Relaxed structures from a DFT study of these cases:
- RuO4 adsorbed on a full inhibitor layer of 1-octanethiol (bound by OctSH → C8H17S* + ½ H2; 5.7 per nm²) on bare Ru(0001)
- the reaction RuO4 → RuO3* + O* at a full inhibitor layer of 1-octanethiol (bound by OctSH → C8H17S* + ½ H2; 5.7 per nm²) on bare Ru(0001)
- the reaction RuO4 → RuO4* (between the inhibitors) at a full inhibitor layer of 1-octanethiol (bound by OctSH → C8H17S* + ½ H2; 5.7 per nm²) on bare Ru(0001)
- the reaction [C8H17S]* + RuO4 → [C8H17S]ORuO3* at a full inhibitor layer of 1-octanethiol (bound by OctSH → C8H17S* + ½ H2; 5.7 per nm²) on bare Ru(0001)
- RuO4 adsorbed on a full inhibitor layer of 1-octanethiol (bound by OctSH → C8H17S* + ½ H2; 5.7 per nm²), less one molecule per cell, on bare Ru(0001)
- the reaction RuO4 → RuO3* + O* at a full inhibitor layer of 1-octanethiol (bound by OctSH → C8H17S* + ½ H2; 5.7 per nm²), less one molecule per cell, on bare Ru(0001)

They can include metastable forms and reference structures, such as a clean host or a free molecule. Learned potentials proposed many of the starting structures, and made any amorphous part.

A slab (C72H153O4Ru101S9), relaxed in r2SCAN+rVV10 with the first 50 atoms held:
339
Lattice="13.485 0 0 -6.7425 11.6784 0 0 0 35" pbc="T T F"
Ru 0 1.557 6
Ru 2.697 1.557 6
Ru 5.394 1.557 6
Ru 8.091 1.557 6
Ru 10.788 1.557 6
Ru -1.349 3.893 6
Ru 1.348 3.893 6
Ru 4.045 3.893 6
Ru 6.742 3.893 6
Ru 9.439 3.893 6
Ru -2.697 6.229 6
Ru 0 6.229 6
Ru 2.697 6.229 6
Ru 5.394 6.229 6
Ru 8.091 6.229 6
Ru -4.046 8.564 6
Ru -1.349 8.564 6
Ru 1.348 8.564 6
Ru 4.045 8.564 6
Ru 6.742 8.564 6
Ru -5.394 10.9 6
Ru -2.697 10.9 6
Ru 0 10.9 6
Ru 2.697 10.9 6
Ru 5.394 10.9 6
Ru 1.348 0.779 8.126
Ru 4.045 0.779 8.126
Ru 6.742 0.779 8.126
Ru 9.439 0.779 8.126
Ru 12.136 0.779 8.126
Ru 0 3.114 8.126
Ru 2.697 3.114 8.126
Ru 5.394 3.114 8.126
Ru 8.091 3.114 8.126
Ru 10.788 3.114 8.126
Ru -1.349 5.45 8.126
Ru 1.348 5.45 8.126
Ru 4.045 5.45 8.126
Ru 6.742 5.45 8.126
Ru 9.439 5.45 8.126
Ru -2.697 7.786 8.126
Ru 0 7.786 8.126
Ru 2.697 7.786 8.126
Ru 5.394 7.786 8.126
Ru 8.091 7.786 8.126
Ru -4.046 10.121 8.126
Ru -1.349 10.121 8.126
Ru 1.348 10.121 8.126
Ru 4.045 10.121 8.126
Ru 6.742 10.121 8.126
Ru 0.002 1.539 10.248
Ru 2.699 1.559 10.238
Ru 5.395 1.551 10.242
Ru 8.09 1.559 10.231
Ru -1.352 3.9 10.244
Ru 4.048 3.904 10.228
Ru 9.441 3.89 10.226
Ru -2.685 6.227 10.242
Ru 0.005 6.234 10.226
Ru 2.687 6.237 10.235
Ru 8.1 6.228 10.238
Ru 4.04 8.569 10.243
Ru -5.395 10.89 10.246
Ru -0.012 10.9 10.234
Ru 5.391 10.898 10.226
Ru 10.789 1.555 10.255
Ru 1.356 3.905 10.252
Ru 6.761 3.894 10.251
Ru 5.393 6.24 10.255
Ru 1.338 8.543 10.283
Ru -4.043 8.574 10.26
Ru -1.329 8.56 10.279
Ru 6.741 8.564 10.26
Ru -2.709 10.895 10.256
Ru 2.702 10.9 10.266
Ru 1.389 0.796 12.318
Ru 4.083 0.766 12.314
Ru 6.748 0.797 12.293
Ru 9.448 0.762 12.324
Ru 12.127 0.807 12.305
Ru 0.003 3.082 12.296
Ru 2.702 3.145 12.294
Ru 5.387 3.127 12.291
Ru 8.116 3.125 12.314
Ru 10.803 3.115 12.313
Ru -1.344 5.443 12.305
Ru 1.401 5.443 12.322
Ru 4.075 5.418 12.297
Ru 6.731 5.472 12.316
Ru 9.45 5.461 12.28
Ru 8.096 7.739 12.318
Ru -2.712 7.753 12.328
Ru 2.747 7.791 12.326
Ru 5.408 7.798 12.326
Ru -1.336 10.134 12.303
Ru 1.344 10.134 12.3
Ru 4.06 10.145 12.326
Ru 6.77 10.138 12.311
Ru -4.067 10.102 12.354
Ru -0.014 7.819 12.601
S 8.02 1.578 14.044
S 2.738 1.668 14.025
S 0.011 5.987 14.042
S 12.101 2.347 14.135
S 5.43 4.685 14.097
S 9.446 6.92 14.14
S 3.948 8.678 14.104
S -0.185 9.53 14.177
S -5.517 10.402 14.279
H 10.288 4.978 15.297
H 12.68 0.422 15.448
H 8.52 5.064 15.359
H 4.106 6.183 15.43
H 7.636 8.258 15.414
H 10.936 0.756 15.491
C 9.441 5.636 15.506
H -1.939 8.592 15.525
H 2.407 9.832 15.509
C 11.929 1.204 15.595
H -1.905 10.355 15.596
H 6.593 0.624 15.698
C 7.224 1.516 15.707
H 6.575 2.397 15.722
C 4.597 5.234 15.654
C 3.024 8.95 15.696
C 7.465 9.303 15.679
C -1.286 9.456 15.678
C 2.19 1.815 15.775
H 1.725 2.803 15.829
H 3.825 4.478 15.831
H -0.984 4.81 15.811
C -0.451 5.766 15.817
H 2.363 8.084 15.775
H 6.387 9.461 15.76
H 1.418 1.05 15.891
H -1.172 6.563 16.017
H 4.107 2.353 16.615
H 1.373 4.941 16.613
H 3.727 0.638 16.701
H 8.929 2.327 16.737
H 6.212 6.222 16.666
H 8.797 0.574 16.823
C 3.293 1.64 16.799
H 6.231 4.472 16.831
C 5.568 5.345 16.813
C 0.668 5.749 16.841
H 1.242 6.681 16.802
H 4.511 10.006 16.835
C 8.214 1.504 16.851
C 12.11 1.942 16.903
H -0.407 2.458 16.902
C 9.513 6.294 16.865
H -3.136 7.003 16.891
C 3.898 9.102 16.922
H -4.251 9.406 16.902
C -5.298 9.73 16.947
H 11.342 2.72 16.997
H 8.61 6.888 17.025
H 4.594 8.257 16.994
H 0.11 8.512 17.016
C -0.501 9.42 16.97
H 0.203 10.261 16.991
H -5.272 10.827 16.991
H 10.594 4.721 17.873
H 12.765 0.191 17.98
H 8.845 4.578 17.998
C 9.673 5.301 18.012
H 11.049 0.534 18.146
C 12.039 1.007 18.107
C 4.819 5.437 18.136
H 4.101 6.268 18.102
H 2.402 10.063 18.145
H -2.047 10.384 18.12
H 6.688 0.872 18.238
C 7.486 1.626 18.184
C 2.718 1.832 18.199
H 6.977 2.599 18.224
C 0.069 5.556 18.237
H 7.53 8.121 18.234
H 2.358 8.315 18.202
H -2.087 8.636 18.211
C 3.043 9.172 18.186
C 7.528 9.217 18.223
C -1.405 9.496 18.198
H 6.473 9.511 18.227
H 1.902 1.113 18.346
H 2.252 2.825 18.262
H 4.214 4.529 18.256
H -0.471 4.601 18.26
H -0.689 6.332 18.411
H 1.884 4.869 19.183
H 4.232 0.714 19.253
C 3.718 1.68 19.338
H 9.248 2.168 19.302
H 4.5 2.447 19.256
H 6.496 4.821 19.345
H 6.247 6.559 19.301
H -2.996 6.784 19.34
H 8.817 0.471 19.42
C 8.393 1.484 19.397
C 12.314 1.73 19.419
H -0.146 2.124 19.404
C 1.074 5.582 19.383
C 5.719 5.599 19.353
C 9.704 6.015 19.356
H 1.551 6.57 19.436
H 11.655 2.606 19.494
H 8.76 6.557 19.486
H 4.504 8.304 19.503
C 3.85 9.185 19.477
H -4.212 9.524 19.453
C -0.618 9.551 19.5
C -5.287 9.74 19.488
H 4.517 10.055 19.485
H 0.07 10.407 19.464
H -5.375 10.835 19.509
H 0.019 8.66 19.582
H 9.203 4.279 20.524
H -2.565 4.658 20.511
C 9.921 5.11 20.559
C 4.921 5.512 20.645
H 4.127 6.271 20.63
H -2.181 10.512 20.625
H 5.992 11.631 20.565
H 11.08 0.525 20.705
C 12.124 0.862 20.655
H 6.76 1.13 20.748
C 3.032 1.776 20.694
C 7.656 1.761 20.698
H 2.439 2.702 20.732
H 7.287 2.797 20.687
H -0.002 4.236 20.658
H 4.402 4.545 20.669
C 0.425 5.245 20.721
H 2.288 8.349 20.702
C 2.975 9.206 20.724
C -1.49 9.667 20.744
H 2.335 10.098 20.706
H 2.307 0.956 20.781
H 7.799 8.081 20.791
H -2.122 8.773 20.838
C 7.608 9.16 20.767
H 6.516 9.272 20.753
H -0.422 5.92 20.902
H 2.31 4.795 21.669
H 4.619 0.859 21.831
C 8.497 1.54 21.946
C 12.489 1.589 21.942
C 3.968 1.739 21.894
H 0.075 1.83 21.919
H 9.437 2.102 21.863
H 4.639 2.608 21.869
H 6.534 4.915 21.948
C 1.373 5.31 21.914
C 5.733 5.668 21.922
C 9.746 5.856 21.875
H 8.719 6.238 21.919
H 6.232 6.646 21.932
H -3.086 6.739 21.897
H -0.027 10.734 21.898
H 8.785 0.482 22.01
H 11.965 2.554 21.978
H 4.401 8.284 22.047
C 3.764 9.179 22.026
C -5.323 9.792 22.037
H -4.227 9.752 22.022
C -0.675 9.854 22.017
H 1.645 6.355 22.108
H -0.002 8.998 22.149
H 4.449 10.035 22.055
H -5.586 10.859 22.054
H 0.617 3.626 23.002
H 9.548 4.026 22.978
H 4.333 4.561 23.094
C 10.011 5.009 23.112
H 4.061 6.282 23.119
H -2.244 10.821 23.133
H 11.102 0.587 23.238
C 12.176 0.806 23.209
C 3.197 1.719 23.209
C 7.768 1.943 23.221
H 2.471 2.539 23.198
H 7.513 3.009 23.165
C 0.77 4.696 23.171
H -2.398 4.831 23.212
C 4.851 5.523 23.155
H 2.185 8.35 23.234
H 2.244 10.096 23.235
H 5.939 11.512 23.169
H 2.607 0.796 23.259
H 6.81 1.413 23.261
H -0.226 5.12 23.325
H 7.955 8.071 23.299
H 6.554 9.124 23.3
C 7.651 9.124 23.308
C 2.877 9.201 23.265
C -1.514 10.016 23.277
H -2.095 9.102 23.44
O -0.893 7.134 24.05
H 2.584 4.431 24.342
H 8.375 5.725 24.325
C 4.071 1.833 24.45
H 4.665 2.751 24.432
C 1.605 4.906 24.424
C 9.463 5.657 24.373
H -0.134 11.261 24.394
H 4.765 0.995 24.526
C 12.586 1.545 24.476
H 0.182 1.704 24.505
C 8.568 1.67 24.486
H 9.505 2.233 24.49
H -1.374 2.528 24.535
C 5.592 5.618 24.477
H -3.642 6.676 24.489
C -0.657 10.308 24.5
H 8.822 0.61 24.571
H 6.325 4.813 24.578
H 1.776 5.97 24.612
H 6.129 6.567 24.564
H 4.281 8.272 24.633
C 3.662 9.171 24.569
H 0.106 9.539 24.635
C -5.326 9.789 24.58
H -4.234 9.777 24.623
H 4.326 10.035 24.649
H -5.651 10.832 24.635
H 1.108 4.491 25.303
H 9.73 5.1 25.272
H 4.905 5.547 25.322
H 12.308 0.988 25.373
H 3.468 1.847 25.359
H 8.009 1.949 25.381
H 2.996 9.174 25.433
H -1.253 10.351 25.414
H 7.791 9.28 25.473
Ru -0.972 6.989 25.751
O -1.217 5.354 26.144
O -2.265 7.93 26.324
O 0.485 7.536 26.431

A slab (C72H153O4Ru101S9), relaxed in r2SCAN+rVV10 with the first 50 atoms held:
339
Lattice="13.485 0 0 -6.7425 11.6784 0 0 0 35" pbc="T T F"
Ru 0 1.557 6
Ru 2.697 1.557 6
Ru 5.394 1.557 6
Ru 8.091 1.557 6
Ru 10.788 1.557 6
Ru -1.349 3.893 6
Ru 1.348 3.893 6
Ru 4.045 3.893 6
Ru 6.742 3.893 6
Ru 9.439 3.893 6
Ru -2.697 6.229 6
Ru 0 6.229 6
Ru 2.697 6.229 6
Ru 5.394 6.229 6
Ru 8.091 6.229 6
Ru -4.046 8.564 6
Ru -1.349 8.564 6
Ru 1.348 8.564 6
Ru 4.045 8.564 6
Ru 6.742 8.564 6
Ru -5.394 10.9 6
Ru -2.697 10.9 6
Ru 0 10.9 6
Ru 2.697 10.9 6
Ru 5.394 10.9 6
Ru 1.348 0.779 8.126
Ru 4.045 0.779 8.126
Ru 6.742 0.779 8.126
Ru 9.439 0.779 8.126
Ru 12.136 0.779 8.126
Ru 0 3.114 8.126
Ru 2.697 3.114 8.126
Ru 5.394 3.114 8.126
Ru 8.091 3.114 8.126
Ru 10.788 3.114 8.126
Ru -1.349 5.45 8.126
Ru 1.348 5.45 8.126
Ru 4.045 5.45 8.126
Ru 6.742 5.45 8.126
Ru 9.439 5.45 8.126
Ru -2.697 7.786 8.126
Ru 0 7.786 8.126
Ru 2.697 7.786 8.126
Ru 5.394 7.786 8.126
Ru 8.091 7.786 8.126
Ru -4.046 10.121 8.126
Ru -1.349 10.121 8.126
Ru 1.348 10.121 8.126
Ru 4.045 10.121 8.126
Ru 6.742 10.121 8.126
Ru 0.004 1.537 10.249
Ru 2.698 1.558 10.234
Ru 5.396 1.552 10.243
Ru 8.089 1.558 10.232
Ru -1.353 3.9 10.237
Ru 4.05 3.904 10.226
Ru 9.442 3.886 10.222
Ru -2.688 6.227 10.237
Ru 0.006 6.235 10.224
Ru 2.687 6.238 10.238
Ru 8.099 6.23 10.237
Ru 4.042 8.568 10.24
Ru -5.395 10.89 10.247
Ru -0.013 10.901 10.233
Ru 5.395 10.896 10.23
Ru 10.79 1.554 10.255
Ru 1.356 3.905 10.252
Ru 6.762 3.894 10.252
Ru 5.394 6.239 10.256
Ru 1.339 8.544 10.279
Ru -4.044 8.575 10.265
Ru -1.334 8.558 10.288
Ru 6.746 8.561 10.262
Ru -2.706 10.897 10.253
Ru 2.704 10.901 10.264
Ru 1.392 0.801 12.32
Ru 4.084 0.769 12.313
Ru 6.75 0.799 12.298
Ru 9.448 0.762 12.324
Ru 12.129 0.805 12.308
Ru 0.003 3.086 12.292
Ru 2.705 3.149 12.29
Ru 5.386 3.132 12.29
Ru 8.117 3.123 12.314
Ru 10.805 3.117 12.309
Ru -1.345 5.446 12.29
Ru 1.402 5.443 12.322
Ru 4.076 5.416 12.293
Ru 6.728 5.474 12.317
Ru 9.453 5.45 12.27
Ru 8.101 7.732 12.334
Ru -2.717 7.755 12.331
Ru 2.746 7.79 12.326
Ru 5.411 7.797 12.327
Ru -1.335 10.136 12.305
Ru 1.345 10.138 12.297
Ru 6.777 10.131 12.323
Ru 4.062 10.15 12.322
Ru -4.059 10.111 12.352
Ru -0.018 7.819 12.593
S 2.732 1.692 14.031
S -0.012 5.995 14.032
S 8.012 1.592 14.062
S 12.09 2.329 14.115
S 5.436 4.673 14.117
S 9.395 6.813 14.149
S 3.98 8.665 14.075
S -0.148 9.534 14.16
S -5.46 10.425 14.27
H 8.254 5.041 15.31
H 10.014 4.85 15.397
H 4.102 6.244 15.364
C 9.191 5.556 15.538
H -1.921 8.694 15.546
H 12.586 0.522 15.597
H 10.849 0.895 15.568
C 4.476 5.246 15.601
H 2.537 9.81 15.572
H -1.822 10.457 15.579
H 6.503 0.66 15.659
C 11.85 1.328 15.659
C 7.136 1.55 15.692
C 2.103 1.88 15.75
H 6.49 2.432 15.664
H 1.604 2.854 15.745
H 3.623 4.563 15.661
H -4.696 8.642 15.678
H 7.016 8.692 15.65
C 3.191 8.948 15.727
C 7.922 9.298 15.734
C -1.236 9.538 15.67
H -1.171 4.92 15.771
C -0.584 5.844 15.775
H 1.353 1.094 15.863
H -1.27 6.684 15.913
H 2.563 8.068 15.894
H 3.948 2.531 16.673
H 1.104 4.905 16.723
H 4.792 10.034 16.676
H 3.65 0.803 16.782
C 3.161 1.784 16.831
H 8.755 2.392 16.834
C 0.486 5.802 16.846
H 6.116 5.99 16.766
H 1.162 6.66 16.752
H 8.674 0.633 16.876
C 8.061 1.544 16.889
C 12.016 2.172 16.905
H -0.485 2.657 16.891
H 11.27 2.977 16.903
H 5.839 4.264 16.941
C 5.328 5.231 16.853
C 9.195 6.202 16.904
H 4.839 8.295 16.945
C 4.163 9.156 16.868
C -0.432 9.494 16.949
H -3.399 6.838 17.006
H 8.333 6.867 16.995
H 0.16 8.573 16.99
C -5.52 10.144 16.996
H 0.292 10.319 16.955
H -4.635 10.791 16.954
H 7.096 10.813 17.025
H 9.986 4.476 17.945
H 8.236 4.635 18.05
H 3.957 6.425 18.022
H 12.572 0.5 18.141
C 9.174 5.206 18.065
C 4.497 5.473 18.109
H 2.794 10.247 18.126
H -1.912 10.513 18.14
H 6.507 0.807 18.19
H 10.871 0.92 18.239
C 11.879 1.35 18.183
C 7.257 1.61 18.185
C 2.5 1.979 18.193
H 6.687 2.549 18.206
H 2.017 2.965 18.214
H 3.724 4.696 18.18
C -0.187 5.808 18.217
H -4.601 8.653 18.241
H -2.039 8.765 18.194
C 3.391 9.326 18.175
C -1.315 9.592 18.188
H 1.687 1.248 18.299
H -0.869 4.949 18.283
H -0.824 6.699 18.291
H 2.662 8.508 18.266
H 7.131 8.676 18.341
C 8.018 9.322 18.278
H 4.229 2.608 19.327
H 6.067 6.283 19.349
H 8.645 0.554 19.443
H 3.933 0.879 19.369
C 8.108 1.513 19.442
C 3.431 1.856 19.391
C 12.163 2.163 19.439
H 8.88 2.294 19.425
H -0.296 2.552 19.394
H 5.908 4.539 19.44
H 1.384 4.882 19.373
C 5.327 5.471 19.386
C 0.759 5.783 19.409
C 9.334 5.928 19.399
H -3.207 6.492 19.371
H 1.452 6.634 19.352
C 4.255 9.346 19.428
H 4.973 10.174 19.375
H 11.506 3.042 19.456
H 8.541 6.679 19.497
H 4.852 8.425 19.471
H 0.102 8.658 19.51
C -0.505 9.573 19.476
C -5.368 10.177 19.534
H 0.212 10.405 19.465
H -4.437 10.758 19.5
H -6.185 10.911 19.547
H 9.984 4.175 20.477
H 3.728 4.798 20.648
C 9.336 5.046 20.641
C 4.473 5.604 20.639
H 3.899 6.539 20.593
H 12.6 0.468 20.688
H 6.497 0.87 20.719
H 1.88 1.252 20.749
C 11.977 1.371 20.725
C 7.288 1.633 20.72
C 2.672 2.011 20.703
H 6.768 2.601 20.727
H 2.156 2.981 20.705
C -0.009 5.827 20.724
H -0.651 6.718 20.729
H 2.665 8.668 20.707
H -2.083 8.831 20.738
C 3.418 9.469 20.694
C -1.361 9.66 20.729
H 2.849 10.408 20.661
H -1.962 10.58 20.696
H 10.938 1.019 20.788
H 8.328 4.649 20.82
H -0.69 4.966 20.765
H -4.598 8.614 20.788
C 8.08 9.355 20.815
H 7.141 8.784 20.851
H -2.624 6.145 21.647
H 4.074 0.945 21.942
C 3.539 1.904 21.949
H -0.11 2.469 21.942
H 4.316 2.68 21.929
C 5.265 5.561 21.939
C 9.842 5.808 21.862
H 6.014 6.365 21.949
H 1.526 6.713 21.945
H 8.654 0.538 21.966
C 8.121 1.498 21.986
C -1.165 2.164 21.979
H 8.899 2.273 21.995
H -1.747 3.094 21.988
H 5.833 4.622 21.983
H 1.528 4.962 21.956
C 0.864 5.836 21.969
H 9.245 6.718 21.995
H 4.784 8.474 22.028
C 4.223 9.417 21.984
C -0.548 9.632 22.014
H 4.975 10.217 21.983
H 0.199 10.438 21.994
H 0.025 8.696 22.062
C -5.271 10.184 22.085
H -4.295 10.689 22.086
H -6.026 10.982 22.083
H 10.106 3.976 22.972
H 3.642 4.847 23.141
H 3.772 6.588 23.088
H 12.642 0.462 23.243
C 2.73 2.022 23.235
H 2.18 2.972 23.224
H 7.688 4.662 23.245
C 9.827 5.018 23.168
C 4.366 5.67 23.164
H 2.59 8.753 23.215
C 3.347 9.547 23.224
H 2.79 10.489 23.166
H -1.952 10.715 23.219
H 6.523 0.816 23.251
H 11.006 1.085 23.291
H 1.967 1.235 23.251
C 12.06 1.391 23.265
C 7.301 1.588 23.266
H 6.771 2.548 23.287
H -0.576 4.945 23.289
C 0.06 5.836 23.264
H -0.626 6.694 23.268
H -4.677 8.542 23.341
H -2.176 8.978 23.255
C -1.41 9.761 23.261
H 7.084 8.876 23.36
C 8.073 9.354 23.355
H -2.891 5.414 23.836
C 8.483 5.069 23.873
H 8.221 6.103 24.109
H 4.123 0.988 24.536
C 8.152 1.443 24.521
C 3.584 1.938 24.491
C -1.085 2.18 24.522
H -0.034 2.481 24.522
H 4.328 2.739 24.513
C 5.112 5.654 24.489
C 0.934 5.872 24.51
H 5.83 6.475 24.548
H 1.567 6.764 24.524
C 4.134 9.496 24.525
H 8.643 0.467 24.551
H 8.935 2.205 24.555
H -1.686 3.089 24.601
H 5.673 4.726 24.62
H 1.595 5.001 24.551
H 4.667 8.547 24.624
H -0.114 8.706 24.641
C -0.611 9.676 24.552
C -5.224 10.166 24.628
H 4.877 10.297 24.565
H 0.161 10.449 24.591
H -4.222 10.602 24.664
H -5.947 10.985 24.69
H 8.491 4.507 24.809
O -3.055 7.58 25.031
H 4.423 5.75 25.33
H 7.552 1.539 25.427
H 12.222 1.592 25.424
H 2.978 2.019 25.394
H 0.334 5.873 25.421
H 3.481 9.601 25.393
H -1.25 9.791 25.429
H -5.342 9.544 25.516
O -2.258 5.183 26.144
Ru -2.642 6.804 26.493
O -1.289 7.576 27.168
O -3.956 6.874 27.561
